DFT results

Task: estimate the DFT-HSE06 result for a lithium-for-bismuth substitution in rhombohedral BiFeO3 in R3c (substitution level 1/8).
Answer: theoretical width of the largest electronic gap close to EF 1.815 eV, theoretical E_gap (HOMO-LUMO) 1.815 eV, total spin magnetic moment of the cell 2 Bohr magnetons and maximum atom-resolved spin moment 4.072 Bohr magnetons

Q: What does DFT-HSE06 give for a neutral cadmium-site vacancy in As3CdCsMg3 in Pmm2 (cell size N_atoms = 32)?
A: The theoretical width of the largest electronic gap close to EF is 1.705 eV and the theoretical E_gap (HOMO-LUMO) is 0.000 eV.

Q: What does DFT-HSE06 give for Nb substituting for Hf in NaLaHf2O6 in Imm2 (1 in 8)?
A: The theoretical width of the largest electronic gap close to EF is 3.277 eV, the theoretical E_gap (HOMO-LUMO) is 1.555 eV, the total spin magnetic moment of the cell is 1 Bohr magnetons and the maximum atom-resolved spin moment is 0.705 Bohr magnetons.

Task: estimate the HSE12 result for Br6NaRbTe in P312.
Answer: theoretical width of the largest electronic gap close to EF 3.703 eV and theoretical E_gap (HOMO-LUMO) 3.703 eV

Q: What does DFT-HSE06 give for CdHgTe4Zn2 in P-4m2?
A: The theoretical width of the largest electronic gap close to EF is 1.273 eV and the theoretical E_gap (HOMO-LUMO) is 1.273 eV.

Q: What does HISS give for a neutral phosphorus-on-arsenic antisite defect (site 2 of 3) in As5Ga8P3 in P2 (cell size N_atoms = 32)?
A: The theoretical width of the largest electronic gap close to EF is 2.327 eV and the theoretical E_gap (HOMO-LUMO) is 2.327 eV.

As measured, undoped HgSe (F-43m) has a band gap of 0.0 eV (zero-gap material).
Task: estimate the HISS result for a silicon-for-selenium substitution in cinnabar-type HgSe (3.7% Si doping) (remark: doubtful).
Answer: theoretical width of the largest electronic gap close to EF 0.739 eV and theoretical E_gap (HOMO-LUMO) 0.739 eV

Experiment gives undoped La2O7Sn2 (pyrochlore, Fd-3m) a band gap of 4.5 eV.
Task: estimate the evGW@r2SCAN result for a silicon-for-tin substitution in pyrochlore La2O7Sn2 (substitution level 1/8).
Answer: theoretical width of the largest electronic gap close to EF 5.291 eV and theoretical E_gap (HOMO-LUMO) 5.291 eV